DFT results

BiO$_2$ (bismuth oxide) (C2/c, monoclinic), interstitial H, at the chemical potentials of the host's decomposition phases by r2SCAN with HSE06 band edges (remark: further charges may be stable) => defect formation energy at the valence band maximum (q = +1) -1.36 eV, defect formation energy at the valence band maximum (q = -1) 3.10 eV